[TASK] interstitial C near the interface of SiO2 on the polar faces of 4H-SiC (model 3), 4.8 Å into the amorphous SiO2 from interface 1, the Si face, (0001), of 4H-SiC against SiO2, bonded to 1 O + 1 Si at charge +2, bonded to 1 O + 2 Si at charge -2 (remark: one site in one model; one charge is only metastable; includes a wider rearrangement of the stack; the defect moves or rebonds away from this site; its depth differs with its charge; the same calculation in HSE06 missed its lab check): transition level above valence band of 4H-SiC (+2/0) = -0.30 eV, transition level above valence band of 4H-SiC (+1/0) = -0.89 eV, transition level above valence band of 4H-SiC (0/-1) = 3.80 eV